Simulation summary

crystal; symmetry; system; method; remark; result
rhombohedral CdPTe3; R-3; sheet, 1L; rev-vdW-DF2; -; ionization potential 5.25 eV
monoclinic PdNi2(001); C2/c; 10.5 Å thick; vdW-DF; -; "DOS within ~0.2 eV of EF 1.635 states/eV per atom; spin polarization near EF -80.71 %; largest local magnetic moment (spin contribution) 0.778 μ_B"
tetragonal aluminium orthovanadate(100); I-4m2; 3.7 Å thick; PET-OMat-S (machine-learned potential); -; surface energy γ 0.33 J/m2
Fe3Ni3O8; R-3m; -; PBEsol; doubtful; "length of lattice vector a 5.569 Å; c 14.38 Å; density 6.083 g cm⁻³; mean distance to the closest neighbouring atom 1.898 Å; average distance between Fe and its 6 nearest neighbours 1.909 Å"
InGaP2; P3m1; (11-20) surface, 6.1 Å film; revPBE; -; ionization potential 5.46 eV
orthorhombic HfTi2SnO8; Imm2; -; HSE06; doubtful: it includes the strain energy of another functional's geometry; ΔE_mix vs. Immm HfTi3O8 and Immm HfSn3O8 15.87 meV atom⁻¹
delafossite CuRhO2; R-3m; (11-20) surface, 6.1 Å film; r2SCAN; -; "mean distance to the closest neighbouring atom 1.865 Å; separation of the film's two opposite outermost atomic planes 4.463 Å; min. internuclear distance 1.807 Å"
triclinic In2SeS; P1; neutral Va_Se center (site 2 of 4), 32-atom cell, μi = μi(pure element); SevenNet-l3i5 (machine-learned potential); doubtful: it includes the strain energy of another functional's geometry; defect formation enthalpy ΔHf 1.65 eV
Ni3Al4; C2/m; (001) surface, 9.0 Å film; PBEsol; -; DOS within ~0.2 eV of EF 0.554 states/eV per atom
monoclinic MoReSe4; Cm; sheet, 1L; PBE+D3(BJ); -; WF 4.31 eV
monoclinic KCrSb2S7; C2; -; MACE-MPA-0 (machine-learned potential); -; θD from the mean sound velocity 150.3 K
trigonal MoSSe; P-3m1; N_Se center, ε_biaxial = -3%, strain plane (0001) in the ordered-cell basis, N doping level 25%; optB88-vdW; -; theoretical energy gap between occupied and unoccupied states 0.000 eV
monoclinic GeSiO4(001); P2_1/c; 9.3 Å thick; PBEsol; -; conduction band minimum below the vacuum level 4.59 eV
cubic Ba4TeS3; Pm-3m; -; PBEsol; -; "density 4.647 g cm⁻³; mean distance to the closest neighbouring atom 3.256 Å; length of lattice vector a 6.513 Å; average distance between S and its 6 nearest neighbours 3.256 Å; average distance between Te and its 6 nearest neighbours 3.256 Å"
trigonal Li2F(11-20); P-3m1; 4.3 Å thick; r2SCAN; -; DOS within ~0.2 eV of EF 0.225 states/eV per atom
alpha-manganese monotelluride(10-10); P6_3/mmc; 3.7 Å thick; PBE; not the ground state; surface energy γ 0.44 J/m2
rhombohedral SrCaO2; R-3m; P_O center, site fraction 1/14; r2SCAN; -; "length of lattice vector a 3.601 Å; c 17.49 Å; average distance from the dopant site to its 6 nearest neighbors 2.760 Å; relative change in volume per atom 5.332 %"
monoclinic SbVS4; P2/m; sheet, 1L; LDA; doubtful; DOS within ~0.2 eV of EF 0.330 states/eV per atom
K3NaTeSeO6; P3; -; r²SCAN+D3(BJ); -; V/N 17.2 Å³ per atom
SbNbS4; P-6m2; -; PBE+D3(BJ); -; "length of lattice vector a 3.421 Å; c 11.93 Å"
rutile HfO2; P42/mnm; neutral Hf vacancy, 24-atom cell, O-rich; MACE-MPA-0 (machine-learned potential); -; defect formation enthalpy ΔHf 5.55 eV
chalcopyrite CGSe; -; neutral Va_Ga center, supercell of 32 atoms; PBE; -; "avg. 1NN radial relaxation around the defect (+ outward, − inward) -0.118 Å; largest displacement of a host atom 0.164 Å"
TaVO5; P21/m; (010) surface, 3.7 Å film; r²SCAN+rVV10; -; ionization potential 7.19 eV
trigonal In2AlNSb2; P3m1; neutral Va_Al center, 24-atom cell, μi = μi(pure element); PET-OMat-S (machine-learned potential); -; defect formation enthalpy ΔHf 2.81 eV